La3Cu5 [Cmcm]
functional: r2SCAN meta-GGA
formation energy: -0.2 eV/atom

CuPS₃ [P4₂/mnm]
functional: r2SCAN+rVV10
formation energy: -0.1 eV/atom

InNa₂S₄Sc [R3̄m]
functional: r2SCAN meta-GGA
formation energy: -1.6 eV/atom

dipotassium trimolybdate (K₂Mo₃O₁₀) [C2/c]
functional: r2SCAN0
formation energy: -2.1 eV/atom

O₈PbSn₃ [P3̄m1]
functional: r2SCAN+rVV10
formation energy: -1.5 eV/atom

Al₇Ir₈Zn [Pm3̄m]
functional: r2SCAN meta-GGA
formation energy: -1.0 eV/atom

Ni8Zn3GeSi12 [F-43m]
functional: r2SCAN meta-GGA
formation energy: -0.3 eV/atom

trilithium vanadate (Li₃VO₄) [Pmn2₁]
functional: r2SCAN+U
formation energy: -2.5 eV/atom

Be₃CaHf₂ [R3̄m]
functional: r2SCAN meta-GGA
formation energy: 0.0 eV/atom

Cs2Cu3Se4 [Ibam]
functional: r2SCAN meta-GGA
formation energy: -0.6 eV/atom

Co₈Ge [Pmmn]
functional: r2SCAN meta-GGA
formation energy: 0.0 eV/atom

CuGaO₆Si₂ [C2/c]
functional: r2SCAN meta-GGA
formation energy: -2.3 eV/atom

Sc5Te4Se4 [C2/m]
functional: r2SCAN+rVV10
formation energy: -1.6 eV/atom

Si₉Sn [P1̄]
functional: r2SCAN+rVV10
formation energy: 0.1 eV/atom

thortveitite-type magnesium diarsenate [C2/m]
functional: r2SCAN meta-GGA
formation energy: -2.0 eV/atom

Fe₃Ni₃Te₆Tl₂ [P6̄]
functional: r2SCAN meta-GGA
formation energy: -0.2 eV/atom

B₁₆Bi₇Hf₁₂K [P3m1]
functional: r2SCAN+rVV10
formation energy: -0.8 eV/atom

Cu2Re3N6 [P63/mcm]
functional: r2SCAN meta-GGA
formation energy: 0.0 eV/atom

Cd₂N₃Ti₄ [P3̄m1]
functional: r2SCAN meta-GGA
formation energy: -1.4 eV/atom

Hf₂SeSi₂Zr [Pmmn]
functional: r2SCAN meta-GGA
formation energy: -1.1 eV/atom

Co₂Mg₅N₁₄Ti₇ [C2/m]
functional: r2SCAN meta-GGA
formation energy: -1.4 eV/atom

B₂Ru₅Sc₂W [P4/mbm]
functional: r2SCAN meta-GGA
formation energy: -0.6 eV/atom

B₂Co₃Zn [P6/mmm]
functional: r2SCAN meta-GGA
formation energy: 0.0 eV/atom

BeCMg [P4/nmm]
functional: r2SCAN meta-GGA
formation energy: 0.0 eV/atom